| Crystal | System | Method | Remark | Result |
|---|---|---|---|---|
| amorphous HfO2 with 6.7×10¹⁴ OH/cm² | reaction O-H* + HfCl4 → O-HfCl3* + HCl at a full inhibitor layer of aniline (bound by aniline + OH* → C6H6N* + H2O; 4.2 per nm²), less one molecule per cell,, 1.19 nm² slab cell, gas phase at 10 Pa | transition-state theory on ωB97M-V//r²SCAN+rVV10 | not checked against measurements; from a constrained structure, not a true saddle; one patch of a glass that a learned potential made; the top may be a constrained point on the way into the layer; with estimated vibrations | log10 of the net rate per site in s⁻¹ at 250 °C, ignoring competing reactions 4.0; log10 of the net rate per site in s⁻¹ at 350 °C, ignoring competing reactions 3.7 |
| bare (0001) face of ruthenium | reaction Hf(NMe2)4 → C8H23HfN4* + H* (by C-H scission; Hf(NMe2)4 = tetrakis(dimethylamido)hafnium) at a full inhibitor layer of benzenethiol (bound by PhSH → C6H5S* + ½ H2; 1.9 per nm²), less one molecule per cell,, 1.57 nm² slab cell, gas phase at 10 Pa | transition-state theory on optB88-vdW//r²SCAN+rVV10 | not checked against measurements; assumes that the H is carried off; with estimated vibrations | log10 of the net rate per site in s⁻¹ at 150 °C, ignoring competing reactions 4.1; log10 of the net rate per site in s⁻¹ at 250 °C, ignoring competing reactions 4.1; log10 of the net rate per site in s⁻¹ at 350 °C, ignoring competing reactions 4.0 |
| H/Si0.5Ge0.5(100)-(2×1) (two H per dimer, one on each atom) | reaction Ge-H* + GeCl4 → Ge-Cl* + GeHCl3, 1.22 nm² slab cell, gas phase at 10 Pa | transition-state theory on r²SCAN+rVV10 | this method missed its lab check on sticking probabilities; a lower path may exist; one random arrangement of the alloy | log10 of the net rate per site in s⁻¹ at 150 °C, ignoring competing reactions -10.0; log10 of the net rate per site in s⁻¹ at 250 °C, ignoring competing reactions -8.0; log10 of the net rate per site in s⁻¹ at 350 °C, ignoring competing reactions -6.6; log10 of the net rate per site in s⁻¹ at 450 °C, ignoring competing reactions -5.6 |
| W(110), with half a layer of O in threefold hollows (2×1) | reaction [C2H6N]* + Ru(EtCp)2 → EtCp* + [C2H6N]Ru(EtCp) (Ru(EtCp)2 = bis(ethylcyclopentadienyl)ruthenium) at a full inhibitor layer of (dimethylamino)trimethylsilane (bound by SiMe3(NMe2) → SiC3H9* + C2H6N*; 1.2 per nm²), 1.70 nm² cell, gas at 10 Pa | transition-state theory on r²SCAN+rVV10 | not checked against measurements; an inhibitor lifts off the surface, over an unknown barrier; from a constrained structure, not a true saddle; the final products' energy is unknown; with estimated vibrations | log10 of the net rate per site in s⁻¹ at 150 °C, ignoring competing reactions -35.8; log10 of the net rate per site in s⁻¹ at 250 °C, ignoring competing reactions -29.2; log10 of the net rate per site in s⁻¹ at 350 °C, ignoring competing reactions -24.6 |
| OH-terminated amorphous Al2O3 (7.2 OH per nm²) carrying O-Ru(C5H5)* formed via O-H* + RuCp2 → O-Ru(C5H5)* + CpH | reaction Ru(C5H5)* + H2 → RuH* + CpH, 1.11 nm² slab cell, gas phase at 10 Pa | transition-state theory on ωB97M-V//r²SCAN+rVV10 | not checked against measurements; a bond of the adsorbed molecule is much longer than in the gas; a lower path may exist; one patch of a glass that a learned potential made; the product can fall back, so it assumes a further step that takes 1 s; the slab has a lower form; with estimated vibrations | log10 of the net rate per site in s⁻¹ at 150 °C, ignoring competing reactions -18.1; log10 of the net rate per site in s⁻¹ at 250 °C, ignoring competing reactions -16.8; log10 of the net rate per site in s⁻¹ at 350 °C, ignoring competing reactions -16.0; log10 of the net rate per site in s⁻¹ at 450 °C, ignoring competing reactions -15.4 |
| bare (110) face of molybdenum | reaction [O]* + Ru(tmm)(CO)3 → [O]Ru(tmm)(CO)2* + CO (Ru(tmm)(CO)3 = tricarbonyl(trimethylenemethane)ruthenium) at a full inhibitor layer of acetic acid (bound by AcOH → C2H3O* + O* + ½ H2; 3.9 per nm²), less one molecule per cell,, 1.54 nm² slab cell, gas phase at 10 Pa | transition-state theory on optB88-vdW//r²SCAN+rVV10 | not checked against measurements; from a constrained structure, not a true saddle; the product can fall back, so it assumes a further step that takes 1 s; the top may be a constrained point on the way into the layer; with estimated vibrations | log10 of the net rate per site in s⁻¹ at 150 °C, ignoring competing reactions -2.3; log10 of the net rate per site in s⁻¹ at 250 °C, ignoring competing reactions -4.7; log10 of the net rate per site in s⁻¹ at 350 °C, ignoring competing reactions -4.2 |
| amorphous Si3N4 with 4.3 NH2 and 4.3 NH per nm² | reaction N-H* + Ir(acac)3 → N-Ir(acac)2* + Hacac (Ir(acac)3 = tris(acetylacetonato)iridium), 2.33 nm² cell, gas at 10 Pa | transition-state theory on r²SCAN+rVV10 | this method missed its lab check on sticking probabilities; its edge-sharing tetrahedra may be unusually reactive; one patch of a glass that a learned potential made; the slab has a lower form | log10 of the net rate per site in s⁻¹ at 150 °C, ignoring competing reactions -12.4; log10 of the net rate per site in s⁻¹ at 250 °C, ignoring competing reactions -10.7; log10 of the net rate per site in s⁻¹ at 350 °C, ignoring competing reactions -9.5; log10 of the net rate per site in s⁻¹ at 450 °C, ignoring competing reactions -8.6 |
| bare Cu(111) | reaction [C8H20NSi]* + Ru(EtCp)2 → EtCp* + [C8H20NSi]Ru(EtCp)* (Ru(EtCp)2 = bis(ethylcyclopentadienyl)ruthenium) at a full inhibitor layer of butyl(dimethylamino)dimethylsilane (bound by SiMe2(nBu)(NMe2) → SiC8H20N* + ½ H2; 1.3 per nm²), less one molecule per cell,, 1.48 nm² cell, gas at 10 Pa | transition-state theory on r²SCAN+rVV10 | not checked against measurements; from a constrained structure, not a true saddle; the final products' energy is unknown; with estimated vibrations | log10 of the net rate per site in s⁻¹ at 150 °C, ignoring competing reactions -44.4; log10 of the net rate per site in s⁻¹ at 250 °C, ignoring competing reactions -36.0; log10 of the net rate per site in s⁻¹ at 350 °C, ignoring competing reactions -30.3 |
| wurtzite CoO(0001) with 5.7 bridging OH per nm² (a model of cobalt's native oxide) | reaction C3H9Si* + H2 → C3H10Si + H* at a full inhibitor layer of (dimethylamino)trimethylsilane (bound by SiMe3(NMe2) + H* → SiC3H9* + C2H7N; 2.8 per nm²), 1.40 nm² cell, gas at 10 Pa | transition-state theory on HSE06-D3(BJ)//r²SCAN+rVV10 | r2SCAN+rVV10 missed its lab check on layers' densities and losses; with estimated vibrations | log10 of the net rate per site in s⁻¹ at 150 °C, ignoring competing reactions -15.3; log10 of the net rate per site in s⁻¹ at 250 °C, ignoring competing reactions -11.8; log10 of the net rate per site in s⁻¹ at 350 °C, ignoring competing reactions -9.4; log10 of the net rate per site in s⁻¹ at 450 °C, ignoring competing reactions -7.7 |
| amorphous SiO2 with 4.1 OH per nm² | reaction O-H* + HfCl4 → O-HfCl3* + HCl at a full inhibitor layer of octylphosphonic acid (bound by OctPO3H2 + OH* → PC8H18O3* + H2O; 4.1 per nm²), less one molecule per cell,, 1.45 nm² cell, gas at 10 Pa | transition-state theory on optB88-vdW//r²SCAN+rVV10 | not checked against measurements; from a constrained structure, not a true saddle; one patch of a glass that a learned potential made; the reference layer relaxed to a lower form; the slab has a lower form; the top may be a constrained point on the way into the layer; with estimated vibrations | log10 of the net rate per site in s⁻¹ at 150 °C, ignoring competing reactions 1.6; log10 of the net rate per site in s⁻¹ at 250 °C, ignoring competing reactions 1.1; log10 of the net rate per site in s⁻¹ at 350 °C, ignoring competing reactions 0.9 |
| bare NiAl(110) | reaction HfCp(NMe2)3 → Hf(NMe2)3* + C5H5* (HfCp(NMe2)3 = (cyclopentadienyl)tris(dimethylamido)hafnium), 0.92 nm² cell, gas at 10 Pa | transition-state theory on r²SCAN+rVV10 | this method missed its lab check on sticking probabilities; a lower path may exist; crowded by its periodic images; with estimated vibrations | log10 of the net rate per site in s⁻¹ at 150 °C, ignoring competing reactions -13.8; log10 of the net rate per site in s⁻¹ at 250 °C, ignoring competing reactions -12.4; log10 of the net rate per site in s⁻¹ at 350 °C, ignoring competing reactions -11.3; log10 of the net rate per site in s⁻¹ at 450 °C, ignoring competing reactions -10.7 |
| bare TiN(100) | reaction Ru(cymene)(chd) → Ru(cymene)* + chd* (Ru(cymene)(chd) = (1,3-cyclohexadiene)(p-cymene)ruthenium) at a full inhibitor layer of butanethiol (bound by BuSH → C4H9S* + ½ H2; 5.6 per nm²), 1.78 nm² cell, gas at 10 Pa | transition-state theory on r²SCAN+rVV10 | not checked against measurements; a structure isn't fully relaxed; a surface atom is drawn up, over an unknown barrier; from a constrained structure, not a true saddle; its electronic state is in doubt; the final products' energy is unknown; the inhibitors move aside, over an unknown barrier; the reference layer relaxed to a lower form; the top may be a constrained point on the way into the layer; with estimated vibrations | log10 of the net rate per site in s⁻¹ at 150 °C, ignoring competing reactions -99.7; log10 of the net rate per site in s⁻¹ at 250 °C, ignoring competing reactions -81.1; log10 of the net rate per site in s⁻¹ at 350 °C, ignoring competing reactions -68.5 |